crystal, system, theory, remark, mean Si ECoN, average bond length around silicon [Å], average Bader charge of Si [e], average bond vector change in regions remote from the dopants [Å]
M-phase (P21/c) HfO2 (-111) film with 6 layers of metal ions and vacuum on both sides, "bare, doped with 1 Si for Hf per 44 Å² cell, dopants in the outermost cation layer", r2SCAN+rVV10, not checked against measurements, 4.0, 1.643, 3.19, 0.01